Q: What does DFT (r2SCAN) give for LiTiVC14S4 (P1)?
A: The formation enthalpy is -0.44 eV per atom.

Task: estimate the DFT (r2SCAN) result for the (103) surface of TlNi2Te2 (I4/mmm).
Answer: work function Φ 4.38 eV

Task: estimate the r²SCAN+U result for MnTcF6 (Pmn21).
Answer: V/N 14.3 A^3/atom

Task: estimate the hybrid DFT (HSE06) result for NaSrOsSiO6 (F-43m).
Answer: largest site-resolved magnetic moment 1.33 μ_B, μ_0M_s 0.00 T and FM stabilisation energy against the most favourable competing order -101 meV per magnetic atom